Calculated properties

Task: estimate the r²SCAN+rVV10 result for bare InP(110) following hydrogen adsorption, 16.3 × 10¹⁴ cm⁻² H added (1.47 nm² cell) (remark: a rebuilt layer, which a real surface needn't reach; from a provisional projection).
Answer: ⟨ICOHP⟩ of intact In–P back bonds, before modification, surface In sites taking up 1 added H -5.07 eV and final-state average ICOHP of the unbroken back bonds to P of surface In atoms having 1 added H neighbors -4.06 eV